Computed values

La2ZnGaI [P-6m2] / DFT (PBEsol) / phonon-limited resistivity at 300 K along the best direction 92.00 μΩ cm / ratio of the highest to the lowest resistivity by direction 1.69 / resistivity at 300 K of a square wire 8 nm wide 105.6 μΩ cm
ZrMnGe [Pnma] / r2SCAN meta-GGA / volume 17.1 Å³/atom
tetragonal SrRe2P2 [I4/mmm] / r2SCAN meta-GGA / share of sunlight that a flat surface absorbs 46 % / plasmonic quality −ε1/ε2 at 532 nm 0.31 / reflectance at 532 nm 48 % / transmittance of daylight through a film 10 nm thick 39 %
monoclinic KAuBr3 [C2/m] / an independent-particle absorption spectrum (r²SCAN+rVV10, shifted to HSE06's gap) (remark: on HSE06's gap) / birefringence at 589 nm 0.953 / refractive index at 589 nm 1.47
melilite-type Sr2MnSi2O7 / r²SCAN, quasi-harmonic to first order / mean linear thermal expansion at 300 K by r2SCAN 9.4 10⁻⁶/K / mean linear thermal expansion from 300 to 1000 K by r2SCAN 10.6 10⁻⁶/K / mean Grüneisen parameter at 300 K by r2SCAN 1.21 / thermal pressure coefficient at 300 K by r2SCAN 2.52 MPa/K
monoclinic InGa2Se3 [C2/m] / HSE06 hybrid DFT / calculated least direct gap 1.44 eV
monoclinic CuGa2Si2As5 [C2] / HSE06 hybrid DFT / volume 21.5 Å³/atom
rhombohedral In2Se2S [R3m] / rev-vdW-DF2 / calculated least direct gap 0.27 eV
orthorhombic AcPd [Cmcm] / anisotropic Eliashberg theory in PBEsol / superconducting temperature by anisotropic Eliashberg theory 0.0 K
orthorhombic ScO(OH) (scandium oxyhydroxide) [Cmc2_1] / r²SCAN+D4 / density 3.08 g/cm³ / energy above competing phases 13 meV/atom; vs measured: ScO(OH) (orthorhombic, Cmcm): density 3020 kg/m³
Ca5BiSb2 [I4/mcm] / r²SCAN+rVV10 / energy of formation -1.04 eV/atom
tetragonal TaNi4 [I4/m] / DFT (PBE) / net moment 0.00 μB/atom
tetragonal Th2IrC2 [I4/mmm] / r²SCAN, from the optical spectrum / plasma energy of the free electrons 3.63 eV
monoclinic RbSbO2 [C2/c] / HSE06 hybrid DFT / calculated band gap 3.22 eV
orthorhombic KAuTe [Pmma] / DD-r²SCANH with spin-orbit coupling / excess of the least direct gap over the band gap by DD-r2SCANH 0.00 eV
NaTa(BO3)2 [R-3], gap: G0W0, wavelength: 589, thickness: 500 / an independent-particle absorption spectrum (r²SCAN, shifted to G0W0's gap) / calculated height of the onset of absorption above the band gap 0.34 eV / refractive index at 589 nm 1.77 / birefringence at 589 nm 0.108
β-GaS [P63/mmc] / r2SCAN meta-GGA / density 3.75 g/cm³ / energy above competing phases -94 meV/atom / cohesive energy 3.67 eV/atom; vs measured: density 3.86 g/cm³ (298 K)
monoclinic NaAuO2 (sodium aurate) [C2/m] / r2SCAN meta-GGA / volume 13.5 Å³/atom
orthorhombic K2CdZnSb2 [Pmma] / r²SCAN+rVV10 / energy of formation -0.49 eV/atom
tetragonal RbIr4Si3 [P4/mmm], wavelength: 633, thickness: 10 / r²SCAN, for the best-conducting or the mean polarisation / energy of the lowest plasmon for the best-conducting or the mean polarisation 16.92 eV
Bi2TiMoO8 [C2] / HSE06 hybrid DFT / volume 13.1 Å³/atom
cubic LiPd2Sb [Fm-3m] / r2SCAN meta-GGA / spin polarisation of the current, negative for the minority spin 0.0 % / lowest plasma frequency of any direction 6.96 eV / highest plasma frequency of any direction 6.96 eV / resistivity times mean free path 9.0 10⁻¹⁶ Ω m² / resistivity times mean free path, along the best axis 9.0 10⁻¹⁶ Ω m² / resistivity times mean free path, along the worst axis 9.0 10⁻¹⁶ Ω m²
tetragonal RhIr [P4/mmm] / r2SCAN meta-GGA / net moment 0.00 μB/atom
trigonal LiCu3Zn2 [P-3m1] / r2SCAN meta-GGA / volume 12.2 Å³/atom